At the r2SCAN+rVV10 level, the reaction [C5H14NSi]* + TiBr4 → Br* + [C5H14NSi]TiBr3* at a full inhibitor layer of (dimethylamino)trimethylsilane (bound by SiMe3(NMe2) → SiC5H14N* + ½ H2; 1.9 per nm²) on clean (0001) surface of ruthenium (1.57 nm² supercell) (remark: not checked against measurements; from a constrained structure, not a true saddle; the top may be a constrained point on the way into the layer) shows a ΔE‡ relative to the separated reactants of -0.87 eV.
According to optB88-vdW//r2SCAN+rVV10, the reaction HfCl4 → HfCl3* + Cl* at a full inhibitor layer of benzoic acid (bound by PhCOOH + OH* → C7H5O2* + H2O; 5.0 per nm²), less one molecule per cell, on amorphous HfO2 with 6.7 OH per nm² (1.19 nm² cell) (remark: not checked against measurements; one patch of a glass that a learned potential made; the top may be a constrained point on the way into the layer) has a ΔE‡ relative to the separated reactants of 0.21 eV and a ΔETS, inhibited minus uninhibited surface, each at its best site of 2.21 eV.